magnesium silicide in P4/nmm, no. 129, neutral antisite magnesium on the silicon sublattice (MgSi), 24-site supercell, μ_Mg at the Mg-rich limit / r²SCAN / E_form 1.32 eV
LiFeSn2O6 in C2/c, no. 15, ruthenium-on-iron substitution (RuFe), substituted fraction x = 1/4 / PBEsol+DMFT (remark: not the ground state) / maximum long-time d-shell magnetic moment in the paramagnetic phase 4.751 μB / max. instantaneous d moment 4.775 μB
CaNi2In2 in I4/mmm, no. 139, (100) facet, d_slab = 8.6 Å / vdW-DF / computed energy gap 0.00 eV
InSn5 in Cmmm, no. 65 / BEEF-vdW / heat of formation 0.06 eV atom⁻¹